## CdHgO2 in Pmma, 1 + 1 superlattice
DFT (LDA) results
remark: doubtful
DOS within ~0.4 eV of EF: 0.174 states/eV per atom

## HfMn₂AsP in Pmmn, no. 59, superlattice with 2/2 periodicity
OFR2 results
DOS within ~0.4 eV of EF: 0.788 states/eV per atom

## ordered Hf₀.₂₅Zr₀.₂₅Ti₀.₅Te₂ in P2₁/m, no. 11, superlattice with 2/2 periodicity
HSE06+D3(BJ) results
DOS within ~0.4 eV of EF: 0.251 states/eV per atom

## MoMnFeGa in F4̄3m, no. 216
DFT-PBEsol results
DOS within ~0.4 eV of EF: 0.605 states/eV per atom

## K2Ga2O2TeS in Pmm2, 1 + 1 superlattice
LAK results
remark: doubtful: the k-mesh, or the interpolation on it, may be too coarse
DOS within ~0.4 eV of EF: 0.142 states/eV per atom

## NiPdB in P4/nbm, no. 125, superlattice with 2/2 periodicity
rev-vdW-DF2 results
DOS within ~0.4 eV of EF: 0.561 states/eV per atom

## LaZrCo₂Ge₂ in P3̄m1, no. 164
DFT-HSE06 results
DOS within ~0.4 eV of EF: 0.414 states/eV per atom

## Co2PtPdCuSi in P-4m2, 4 + 4 superlattice
BEEF-vdW results
DOS within ~0.4 eV of EF: 0.965 states/eV per atom
spin polarization near EF: -62.83 %
largest single-site spin moment (m_max): 1.913 Bohr magnetons

## CoNi₃Se₂S₂ in P4̄2m, no. 111, superlattice with 2/2 periodicity
rVV10 results
DOS within ~0.4 eV of EF: 0.896 states/eV per atom
spin polarization near EF: 10.63 %
largest single-site spin moment (m_max): 1.132 Bohr magnetons
spin-orbit-induced magnetic anisotropy energy (positive for an easy axis): -0.016 meV/atom
uniaxial magnetocrystalline anisotropy constant Ku (positive for easy axis): -0.142 MJ/m³
orbital magnetic moment of the most magnetic element: 0.031 Bohr magnetons

## Ti₂Ni₃CuGa₂ in P3m1, no. 156
DFT-r2SCAN results
DOS within ~0.4 eV of EF: 0.530 states/eV per atom

## La₂Ce₂Au₃Ga in Pmm2, no. 25, superlattice with 1/1 periodicity
mBEEF results
DOS within ~0.4 eV of EF: 1.193 states/eV per atom
spin polarization near EF: 39.52 %
largest single-site spin moment (m_max): 1.107 Bohr magnetons

## TaNbS4 in R3m, 2 + 2 superlattice
r²SCAN+D3(BJ) results
DOS within ~0.4 eV of EF: 0.538 states/eV per atom

## ordered Ta₀.₅Nb₀.₅Au₃Zn₂ in P4/mmm, no. 123, superlattice with 1/1 periodicity
DFT-PBEsol results
DOS within ~0.4 eV of EF: 0.410 states/eV per atom

## Ni₃Sn in Pmmn, no. 59
TPSS results
DOS within ~0.4 eV of EF: 0.872 states/eV per atom

## Ta₆FeRu in C2/m, no. 12, superlattice with 2/2 periodicity
DFT-r2SCAN results
DOS within ~0.4 eV of EF: 0.638 states/eV per atom

## YLu in P3̄m1, no. 164, superlattice with 2/2 periodicity
DFT-r2SCAN results
DOS within ~0.4 eV of EF: 1.554 states/eV per atom

## ordered Mo₀.₂₅W₀.₇₅ in Immm, no. 71
DFT-PBEsol results
DOS within ~0.4 eV of EF: 0.520 states/eV per atom

## MoPtSi in Pnma, no. 62
HISS results
DOS within ~0.4 eV of EF: 0.228 states/eV per atom

## PtAuAl in Cmme, no. 67, superlattice with 2/2 periodicity
DFT-PBEsol results
DOS within ~0.4 eV of EF: 0.276 states/eV per atom

## KNaCd2Bi2 in P-3m1
DFT-PBEsol results
DOS within ~0.4 eV of EF: 0.114 states/eV per atom

## Au₃CuIn in P3m1, no. 156
DFT-r2SCAN results
DOS within ~0.4 eV of EF: 0.328 states/eV per atom

## Ta4WRu in P4/mmm
DFT-PBEsol results
DOS within ~0.4 eV of EF: 0.551 states/eV per atom

## Ti₂CdAu in P4mm, no. 99, superlattice with 1/1 periodicity
DFT-HSE06 results
remark: doubtful: the average over energy may be far from the value at the Fermi level itself, and can even change the other way
DOS within ~0.4 eV of EF: 0.407 states/eV per atom

## Ti₂W₂Co₂CuAg in Pm, no. 6, superlattice with 2/2 periodicity
DFT-HSE06 results
DOS within ~0.4 eV of EF: 0.484 states/eV per atom

## Mn₂CoIrPt₄ in P4/mmm, no. 123, superlattice with 1/1 periodicity
DFT-HSE06 results
DOS within ~0.4 eV of EF: 0.474 states/eV per atom
spin polarization near EF: 0.15 %
largest single-site spin moment (m_max): 4.206 Bohr magnetons

## Ta₄WRu₃ in P4/mmm, no. 123
HISS+SOC results
DOS within ~0.4 eV of EF: 0.578 states/eV per atom

## PtAlIn in P4/nmm, no. 129, superlattice with 1/1 periodicity
WC results
DOS within ~0.4 eV of EF: 0.381 states/eV per atom

## Cr₃Mo₃Ge₂ in R32, no. 155, superlattice with 1/1 periodicity
EV93 results
DOS within ~0.4 eV of EF: 0.681 states/eV per atom

## Ir₃Co in I4/mmm, no. 139
DFT-HSE06 results
DOS within ~0.4 eV of EF: 0.549 states/eV per atom
spin polarization near EF: -14.38 %
largest single-site spin moment (m_max): 2.341 Bohr magnetons

## Nb₂Ir₃Ru₃ in P3̄m1, no. 164, superlattice with 2/2 periodicity
MVS results
DOS within ~0.4 eV of EF: 0.912 states/eV per atom

## La₂MgPb in Fm3̄m, no. 225
OFR2 results
remark: doubtful: the average over energy may be far from the value at the Fermi level itself, and can even change the other way
DOS within ~0.4 eV of EF: 0.895 states/eV per atom

## SrMg₂Sn₂ in I4/mmm, no. 139
DFT-PBEsol results
DOS within ~0.4 eV of EF: 0.381 states/eV per atom